{"formula": "ordered Sn0.75Si0.25C", "sg": "Amm2", "case": "Ima2 configuration", "xc": "DFT (PBE)", "D_calc [g cm⁻³]": 6.051, "average distance from each atom to its closest neighbor [Å]": 2.042, "lattice parameter a [Å]": 3.469, "b-axis length [Å]": 6.948, "lattice parameter c [Å]": 9.842}
{"formula": "SnSeTe", "sg": "Pm", "case": "on the lattice of MoSeTe", "xc": "PBE+D3(BJ)", "average distance from each atom to its closest neighbor [Å]": 2.749, "mean distance between the tin site and the 8 closest atoms [Å]": 2.976}
{"formula": "HfSi5N8", "sg": "I-4", "xc": "DFT (PBEsol)", "lattice parameter a [Å]": 6.679, "lattice parameter c [Å]": 6.586, "D_calc [g cm⁻³]": 4.871, "average distance from each atom to its closest neighbor [Å]": 1.758}
{"formula": "Hg2BiI", "sg": "R3m", "xc": "PET-MAD-S 1.6 (machine-learned potential)", "remark": "without LO-TO splitting", "highest Γ-point phonon frequency [cm⁻¹]": 127}
{"formula": "WNbS4", "sg": "P-6m2", "case": "in the unit cell of WVS4", "xc": "r²SCAN+rVV10", "mean density of states in a window of roughly ±0.2 eV centred on E_F [states/eV per atom]": 0.395}
{"formula": "Pt5TlSi", "sg": "P4/mmm", "case": "+2.25% biaxial strain in the (001) plane, other dimensions held", "xc": "AM05", "mean density of states in a window of roughly ±0.2 eV centred on E_F [states/eV per atom]": 0.527}
{"formula": "CdZn2S2Te", "sg": "Imm2", "xc": "DFT (PBEsol)", "average electron effective mass [mₑ]": 0.09}
{"formula": "lead titanate", "sg": "R3m", "case": "uniaxial strain ε = -1% along [0001]", "xc": "DFT (PBE)", "theoretical smallest direct gap [eV]": 2.501}
{"formula": "dititanium nitride", "sg": "P4_2/mnm", "case": "in the unit cell of Zr2N", "xc": "revPBE+SOC", "mean density of states in a window of roughly ±0.2 eV centred on E_F [states/eV per atom]": 0.656}
{"formula": "manganese distannide", "sg": "I4/mcm", "case": "uniaxial strain ε = -1% along [100]", "xc": "DFT (PBE)", "mean density of states in a window of roughly ±0.2 eV centred on E_F [states/eV per atom]": 0.548, "spin polarization near the Fermi level [%]": -27.10, "maximum spin magnetic moment on a single atom [Bohr magnetons]": 2.321, "ΔE vs. the undeformed cell [meV per atom]": 1.029, "σ (uniaxial, tension positive) [GPa]": -1.523, "experiment": "unstrained MnSn2 (tetragonal, I4/mcm): ordered moment 2.3 μB (for Mn, neutron diffraction)"}
{"formula": "LaBiAl2O6", "sg": "I-42m", "xc": "TPSS", "remark": "doubtful: it includes the strain energy of another functional's geometry", "formation energy from the elements [eV/atom]": -2.8}
{"formula": "LuNiFeO4", "sg": "R3m", "case": "ε_biax = +3.6% in the (0001) plane", "xc": "PET-OMat-S (machine-learned potential)", "atomic volume [Å³ per atom]": 13}